Task: estimate the DFT-LDA result for t-ZrO<sub>2</sub>:Sr (P42/nmc) with 9.38% Sr on the cation sublattice and 4.69% charge-compensating V_O on the O sublattice (fully relaxed Zr<sub>29</sub>Sr<sub>3</sub>O<sub>61</sub> supercell, one special quasi-random structure) (remark: the same calculation in r2SCAN+rVV10 missed its lab check; the tetragonal cell is distorted, and is tetragonal only on average; the cell is held, and may deform if free; nearer to cubic than to tetragonal).
Answer: mean strain-clamped static permittivity, electronic plus ionic 29.1, minimum principal value of the static relative permittivity tensor at fixed strain 26.1, intermediate principal component of the static permittivity tensor (clamped) 27.4 and maximum principal static dielectric constant, strain-clamped 33.8

Q: What does r2SCAN+rVV10 give for polar orthorhombic ZrO<sub>2</sub> with Ce substituting for 12.5% of the cations ((111) film, 0% epitaxial strain, one Zr<sub>28</sub>Ce<sub>4</sub>O<sub>64</sub> SQS supercell) (remark: not checked against measurements)?
A: The mean strain-clamped static permittivity, electronic plus ionic is 28.0, the static dielectric constant normal to the film at fixed strain is 27.9, the mean optical dielectric constant is 5.31, the static dielectric constant along the long a axis at fixed strain is 23.4, the κ along b (static, fixed strain) is 29.1 and the static dielectric constant parallel to the polarization axis c at constant strain is 31.7.

Q: What does r2SCAN meta-GGA give for the tetragonal P42/nmc phase of ZrO<sub>2</sub> with Ca on 3.12% of the cation sublattice, 1.56% of O sites vacant for charge compensation and a further 1.56% vacant without compensation (fully relaxed Zr<sub>31</sub>CaO<sub>62</sub> supercell, one special quasi-random structure) (remark: the same calculation in r2SCAN+rVV10 missed its lab check)?
A: The mean strain-clamped static permittivity, electronic plus ionic is 53.1, the minimum principal value of the static relative permittivity tensor at fixed strain is 20.2, the intermediate principal component of the static permittivity tensor (clamped) is 66.5 and the maximum principal static dielectric constant, strain-clamped is 72.7.

Task: estimate the HSE06 hybrid DFT result for the P21/c monoclinic phase of ZrO<sub>2</sub> with Lu dopants at 18.8% of cation sites and charge-neutralizing O vacancies at 4.69% of sites (fully relaxed Zr<sub>26</sub>Lu<sub>6</sub>O<sub>61</sub> supercell, one special quasi-random structure) (remark: the monoclinic phase is strongly distorted).
Answer: mean strain-clamped static permittivity, electronic plus ionic 19.2, minimum principal value of the static relative permittivity tensor at fixed strain 17.1, intermediate principal component of the static permittivity tensor (clamped) 19.8 and maximum principal static dielectric constant, strain-clamped 20.7

Task: estimate the HSE06 hybrid DFT result for tetragonal P42/nmc ZrO<sub>2</sub> with Sc and V substituting 6.25% and 6.25% of the cations, respectively (fully relaxed Zr<sub>28</sub>Sc<sub>2</sub>V<sub>2</sub>O<sub>64</sub> supercell, one special quasi-random structure) (remark: the same calculation in r2SCAN+rVV10 missed its lab check; the tetragonal cell is distorted, and is tetragonal only on average; the cell is held, and may deform if free).
Answer: mean strain-clamped static permittivity, electronic plus ionic 46.1, minimum principal value of the static relative permittivity tensor at fixed strain 23.1, intermediate principal component of the static permittivity tensor (clamped) 43.2 and maximum principal static dielectric constant, strain-clamped 72.1

Task: estimate the r2SCAN+rVV10 with PBEsol's Born charges and ε∞ result for rutile-type TiO<sub>2</sub> with 2 substitutional Al on the Ti sublattice and 1 vacancy on the O sublattice per 16-formula-unit cell (lowest arrangement found, (101) film strained 50% of the way to the lattice of RuO2, space group P1, the ideal rutile cell's axes, single domain at 0 K and fixed strain) (remark: this method missed its lab check; the rutile cell can't hold a distortion that may lower it; a very soft mode makes the permittivity uncertain normal to the film; for one orientation of the dopants; the cell is polar, so this may be a frozen ferroelectric's response; undoped rutile TiO2 comes out much too soft).
Answer: Tr(ε<sub>static</sub>)/3 233, static dielectric constant ε<sub>s</sub> normal to the film plane 412, ε<sub>a</sub>(0) 88.1, static relative permittivity along the b axis 81.6 and zero-frequency relative permittivity for E ∥ c 530

Task: estimate the DFT-LDA result for tetragonal (P42/nmc) HfO2 with Y on 12.5% of the cation sites and compensating vacancies on 3.12% of the O sites, with the dopants clustered on neighbouring sites (Hf<sub>28</sub>Y<sub>4</sub>O<sub>62</sub> supercell, zero stress) (remark: the same calculation in r2SCAN+rVV10 missed its lab check; the cell is held, and may deform if free; linear only in small fields; functionals disagree widely).
Answer: mean strain-clamped static permittivity, electronic plus ionic 65.1, minimum principal value of the static relative permittivity tensor at fixed strain 21.0, intermediate principal component of the static permittivity tensor (clamped) 42.5 and maximum principal static dielectric constant, strain-clamped 131.8

Task: estimate the r2SCAN+rVV10 with PBEsol's Born charges and ε∞ result for an anatase cell of 8 TiO<sub>2</sub> units with gallium replacing 1 of the titanium atoms and 1 H in the interstices (most stable configuration found, cell and ions fully relaxed, P1 symmetry, ideal anatase axes (a ≤ b), single-domain response at fixed strain, T = 0 K) (remark: this method missed its lab check).
Answer: Tr(ε<sub>static</sub>)/3 42.2, ε<sub>a</sub>(0) 49.4, static relative permittivity along the b axis 53.6 and zero-frequency relative permittivity for E ∥ c 23.7